First-principles data

Within rev-vdW-DF2, the H elimination step Mo(N(CH3)2)4(ad) → Mo(CH3NCH2)(N(CH3)2)3(ad) + H(ad) on C-modified Mo(110) (9.1 C adatoms/nm²) (slab cell with a surface area of 1.75 nm²) (remark: this method missed its lab check on clean surfaces' barriers; the surface itself rearranges; the layer rearranges into a lower form than its reference; it may split as it lands; the layer has a lower arrangement that the search missed; counts from the reactant's rearranged layer; may include a further rebuilding of the surface) is found to have an activation barrier from the adsorbed reactant of 0.81 eV. the reaction Ru(acac)2(CO)2* → Ru(acac)(CO)2* + acac* on Ru(0001) precovered with 1.9 acac per nm² (1.59 nm² cell, acac: acetylacetonate) was studied in optB88-vdW//rev-vdW-DF2 (remark: the same calculation in rev-vdW-DF2 missed its lab check on clean surfaces' barriers; a lower path may have been missed; DFT didn't follow the whole path), where its activation barrier from the adsorbed reactant equals 0.91 eV. Within r2SCAN+rVV10//rev-vdW-DF2, the reaction SiH* → H* + Si* on Rh(211) (remark: the same calculation in rev-vdW-DF2 missed its lab check; the slab's lower magnetic state isn't used) is found to have an activation barrier from the adsorbed reactant of 0.01 eV.